DFT results

* Hf0.5Zr0.5O2:Si (Pca2₁, Si on 6.25% of cation sites), εxx = εyy = 0% referred to the polar phase's (001) plane, this phase's own lowest-energy orientation, one SQS realization, Hf15Zr15Si2O64: r2SCAN+rVV10 unit-cell volume per cation site 33.44 Å3, σ∥ (mean in-plane stress, tensile positive) -0.8 GPa